Computed values

r2SCAN gives Nb2PaKO8 (P-3m1, #164) a Nb 4d electron count per atom (filled states) of 2.6, a VBM-referenced center of mass of the occupied Nb 4d partial DOS of -2.56 eV, an O 2p electron count per atom (filled states) of 4.7 and a VBM-referenced center of mass of the occupied O 2p partial DOS of -1.58 eV.